Computed values

At the r2SCAN level, C at the coincidence interface of Cu(001) with TiN(001) (most stable site, one solute atom per 0.83 nm², matched at 13:9 surface cells, rotated by 33.7°, TiN strained by 1.5% and 1.5%) (remark: an idealized interface, with no sites tried inside the TiN) shows a closest C-Cu separation at the solute atom of 1.96 Å, a closest C-Ti separation at the solute atom of 2.04 Å, a q<sub>Bader</sub> of the C solute of -1.23 e and a carbon solute atomic volume from Voronoi analysis of 8.3 Å3.